{"compound": "CaSn2Bi2", "space_group": "Cmcm", "method": "DFT-LDA", "remark": "doubtful: it includes the strain energy of another functional's geometry", "energy of formation [eV/atom]": -0.34}
{"compound": "SnGeTe2", "space_group": "Cm", "system": "(010) surface, 8.6 Å film", "method": "HSE06 hybrid DFT", "remark": "doubtful: it includes the strain energy of another functional's geometry", "surface energy [J/m2]": 0.16}